Calculated properties

Within DFT-r2SCAN, CsAcMo2O8 [I4/m] is found to have a volume per atom of 18 Å³/atom.